Computed values

Compound, Case, Method, Result
gaseous GaCl(AsH3), name: (arsine)chlorogallium, ωB97X-D3(BJ), ZPVE 0.676 eV; lowest harmonic vibrational frequency 84 cm⁻¹; maximum harmonic vibrational wavenumber 2314 cm⁻¹
gaseous Mo(cod)(CO)4, "name: tetracarbonyl(1,5-cyclooctadiene)molybdenum", ωB97X-D3(BJ), ZPVE 5.962 eV
gaseous VO(NH2)3, name: triamidooxovanadium, ωB97X-D3(BJ), ZPVE 2.181 eV
gaseous IrCl(CO)3⁺, "doublet, cation of: tricarbonylchloroiridium", ωB97X-D3(BJ), ZPVE 0.731 eV; lowest harmonic vibrational frequency 68 cm⁻¹; maximum harmonic vibrational wavenumber 2349 cm⁻¹
gaseous TiCp(NH2)3, name: triamido(cyclopentadienyl)titanium, ωB97X-D3(BJ), ZPVE 4.398 eV
gaseous Ta(O)H(OiPr)2, name: hydridodiisopropoxooxotantalum, ωB97X-D3(BJ), ZPVE 5.661 eV
gaseous MoO2Cl(NEt2)⁻, "doublet, anion of: chloro(diethylamido)dioxomolybdenum", ωB97X-D3(BJ), ZPVE 3.980 eV
gaseous SnHBr3⁻, "doublet, anion of: tribromohydridotin", ωB97X-D3(BJ), ZPVE 0.229 eV; lowest harmonic vibrational frequency 17 cm⁻¹; maximum harmonic vibrational wavenumber 1842 cm⁻¹